First-principles data

Compound; Space group; Theory; Result
tetragonal Rb2TlAlO4; I-4, No. 82; r²SCAN; hole effective mass mh* in the (001) plane 7.3 m_0
hexagonal ZnNiOS; P6_3mc, No. 186; r²SCAN; "hole effective mass mh* in the (001) plane 1.2 m_0; hole eff. mass (c direction) 40 m_0"
monoclinic Ag3(PF6)Br2; C2/m, No. 12; r²SCAN; "hole effective mass at 4° from the c* axis 0.73 m_0; hole eff. mass (b direction) 0.98 m_0; hole eff. mass (4° from a) 2.5 m_0"
trigonal Tl3PbZn2F9; P-3m1, No. 164; r²SCAN; "hole effective mass mh* in the (001) plane 1.4 m_0; hole eff. mass (c direction) 1.2 m_0"